With r2SCAN, we obtain for hexagonal ZrCoGa(11-21) surface (space group No. 189) a surface energy of 1.90 J/m2. Calculations on tetragonal Ba₁₁Sr₄MgO₁₆(100) surface (space group No. 139) with r2SCAN yield a surface energy of 0.40 J/m2. With r2SCAN, we obtain for tetragonal Fe₆CoAl(100) surface (space group No. 123) a surface energy of 2.42 J/m2. With r2SCAN+rVV10, we obtain for monoclinic N₆SO₂(20-3) surface (space group No. 15) a surface energy of 0.12 J/m2. With r2SCAN, we obtain for trigonal Ca₇MnRu₁₆O₄₈(0001) surface (space group No. 162) (remark: may be polar) a surface energy of 1.07 J/m2. With r2SCAN, we obtain for the (0001) surface of Nb3Mo3AlSn (space group R3) a surface energy of 2.51 J/m2. With r2SCAN, we obtain for the (221) surface of Hf2NbSi2 (space group P4/mbm) a surface energy of 2.38 J/m2. With r2SCAN, we obtain for the (11-1) surface of La12Y11AlO24(O2)12 (space group Cm) a surface energy of 0.89 J/m2. With r2SCAN, we obtain for cubic Fe₃In(100) surface (space group No. 221) a surface energy of 1.74 J/m2. Calculations on the (101) surface of PrPdSn (space group Pnma) with r2SCAN yield a surface energy of 0.90 J/m2. With r2SCAN+rVV10, we obtain for tetragonal AuGa₅Te₈(001) surface (space group No. 111) a surface energy of 0.25 J/m2. Calculations on hexagonal TiCoGe(11-20) surface (space group No. 189) with r2SCAN yield a surface energy of 2.37 J/m2. With r2SCAN, we obtain for the (221) facet of tetragonal uranium tetraboride (UB₄) (space group No. 127) a surface energy of 2.08 J/m2. Calculations on half-Heusler TmNiSb(100) surface (no spin) with r2SCAN yield a surface energy of 1.41 J/m2. With r2SCAN, we obtain for the (100) surface of Mn2Ga2Ge (space group C2/m) a surface energy of 1.14 J/m2. With r2SCAN, we obtain for rhombohedral W₆Mo(41-50) surface (space group No. 148) a surface energy of 3.73 J/m2. Calculations on orthorhombic ErSiH(001) surface (space group No. 63) with r2SCAN yield a surface energy of 1.17 J/m2. Calculations on orthorhombic KAu₃Sn₃(101) surface (space group No. 59) with r2SCAN yield a surface energy of 0.49 J/m2. With r2SCAN, we obtain for the (001) facet of orthorhombic barium orthosilicate (Ba₂SiO₄) (space group No. 62) (remark: perhaps lowered by a distortion) a surface energy of 0.71 J/m2. Calculations on tetragonal ZnGaAlSe₄(101) surface (space group No. 82) with r2SCAN yield a surface energy of 0.53 J/m2. With RPBE, we obtain for monoclinic Bi₄Sb₃Te(20-1) surface (space group No. 6) a surface energy of 0.11 J/m2. Calculations on tetragonal SrSe₃(301) surface (space group No. 113) with r2SCAN yield a surface energy of 0.37 J/m2. Calculations on tetragonal Si₃P₄(211) surface (space group No. 121) with r2SCAN (remark: may be polar) yield a surface energy of 0.94 J/m2. Calculations on the (102) surface of Ag2FeSnSe4 (space group I-4) with r2SCAN yield a surface energy of 0.39 J/m2. With r2SCAN, we obtain for C40 tantalum disilicide(20-21) surface (space group No. 180) a surface energy of 2.32 J/m2. Calculations on hexagonal BaSrCaIn₆O₁₂(0001) surface (space group No. 174) with r2SCAN yield a surface energy of 1.53 J/m2. Calculations on orthorhombic TbDy₂Pd(010) surface (space group No. 62) with r2SCAN yield a surface energy of 1.12 J/m2. Calculations on the (11-1) surface of Na3GeTe3 (space group P21/c) with r2SCAN+rVV10 yield a surface energy of 0.31 J/m2. Calculations on hexagonal Zr₅Sn₃B(0001) surface (space group No. 193) with r2SCAN yield a surface energy of 1.65 J/m2. Calculations on trigonal Zr₆N(11-21) surface (space group No. 162) with r2SCAN+rVV10 yield a surface energy of 2.03 J/m2. With r2SCAN, we obtain for orthorhombic Y₂NiGaSn₅(115) surface (space group No. 38) (no spin) a surface energy of 0.88 J/m2. With r2SCAN, we obtain for the (0001) surface of GdNi3AlB (space group P6/mmm) a surface energy of 1.83 J/m2.